Calculated properties

Si(100)-(2×1), with one H on each dimer atom, one impact of a neutral 50 eV Ar atom, incident along the normal, on a line that passes 0.35 Å from H 1.4 Å above the top and 0.28 Å from Si at the top, slab at 0 K by PBEsol on r²SCAN geometries (remark: not checked against measurements; not converged with the k-mesh; one trajectory, not a mean) -> net energy change of the relaxed slab plus any departed species at rest, relative to the pristine slab and the free projectile 8.52 eV